First-principles data

crystal	symmetry	system	theory	remark	CBM effective mass [mₑ]
ZrS3	Cmcm, no. 63	at p = 1.5 GPa	GFN1-xTB (tight binding)	doubtful: it relaxed to a cell whose proportions differ from the given one's by over 8%	0.44